Computed values

Q: What does WC give for a (11-20)-oriented AgAl surface [P-6m2, #187] (t_film = 4.4 Å)?
A: The E_vac − E_F is 4.24 eV.

Q: What does PBE0@PBE give for a (001)-oriented Al4GeO8 surface [C2/m, #12] (t_film = 7.6 Å)?
A: The ionization energy is 8.34 eV.